1. monoclinic Na3GeSe3 (space group #14): r2SCAN+rVV10 shortest Ge–Se bond length 2.35 Å, shortest Na–Se bond length 2.87 Å
2. monoclinic Rb5KO3 (space group #10): r2SCAN+rVV10 hole effective mass along the a axis 4.0 m0, b-axis hole effective mass 5.4 m0, m_h* along c 7.1 m0
3. hexagonal La3BiN (space group #194): r2SCAN+rVV10 d ln μ/d ln V of the magnetic moment μ 2.51, bulk modulus 58.4 GPa
4. orthorhombic Pd6ZnAl (space group #65): r²SCAN Pd-4d N(E_F) per eV per Pd atom 0.53, Zn-3d N(E_F) per eV per Zn atom 0.012, Al-3p N(E_F) per eV per Al atom 0.15
5. trigonal TlPbVBr6 (space group #149): r2SCAN+U+rVV10 shifted to the HSE06 gap static index of refraction (electronic only) 2.08, optical permittivity ε_opt 4.31, n at 589 nm 2.41, birefringence in the long-wavelength limit 0.090, birefringence value (Δn) at λ = 589 nm 0.413, threshold energy for direct absorption of 1 per micrometer 2.11 eV
6. Ba2Pt4CuSn3 (space group P-4m2): r²SCAN unscreened free-electron (Drude) plasma energy 4.34 eV, minimum unscreened ħω_p over polarizations 3.10 eV, first (lowest) plasmon energy 11.72 eV, plasmonic FOM (−Re ε/Im ε) at 633 nm 0.27, percentage of solar radiation absorbed by an opaque slab 40 %, daylight transmittance of a 10 nm film 37 %
7. Sr6IrAu3 (space group P21/c): r²SCAN V/N 34.4 A^3/atom
8. tetragonal Ir2CrAl (space group #123): r²SCAN real dielectric function ε_1(633 nm) 4.4, ε_2 at 633 nm 24
9. orthorhombic SrYO(BO3) (space group #62): r2SCAN shifted to the HSE06 gap index of refraction along a at a wavelength of 589 nm 1.76, refractive index n along [010] at λ = 589 nm 1.74, c-axis refractive index at 589 nm 1.77
10. orthorhombic Sr2MgCrN4 (space group #59): r²SCAN electron m* (∥ a) 0.89 m0, m_e*[010] 0.92 m0, electron effective mass m_e* along the c direction 4.5 m0
11. rhombohedral Li4SrBi2 (space group #166): HSE computed E_g 0.99 eV
12. Ag2MgTiSe4 (space group I-4): r2SCAN+rVV10 shifted to the HSE06 gap computed onset–gap separation (E_onset − E_gap) 0.37 eV, threshold energy for direct absorption of 10 per micrometer 2.54 eV, α_dir(589 nm) 0.00 per μm, ideal solar cell efficiency η (thickness L = 0.5 μm, direct absorption) 11.7 %
13. tetragonal PZT 75/25 (space group #107): r2SCAN + spin-orbit coupling valence-band spin-splitting energy 7 meV, spin splitting of the conduction band 12 meV, CB spin-splitting coefficient α 0.37 eV Å
14. Mg2Ag3Sn (space group P2/m): r²SCAN hyperbolic spectral bandwidth Δ(ħω) 0.00 eV, mean imaginary part of the interband dielectric function from 800 to 2500 nm 58
15. Au9In4 (space group P-43m): r²SCAN real dielectric function ε_1(633 nm) -22, ε_2 at 633 nm 19
16. monoclinic Pd4Pt3In (space group #12): r²SCAN density of states at the Fermi energy 1.10 per eV per atom